At the r2SCAN level, Nb on Pb's site in Pb2ZrTiO6 in R3m (on the 3a site with 9 O neighbours at a mean 2.77 Å) shows a Bader charge on Nb for defect charge state q = +3 of 2.79 e, a Bader charge on Nb for defect charge state q = +2 of 2.43 e, a Bader charge on Nb for defect charge state q = +1 of 2.11 e, a Bader charge on Nb for defect charge state q = 0 of 1.89 e and a Bader charge on Nb for defect charge state q = -1 of 1.70 e.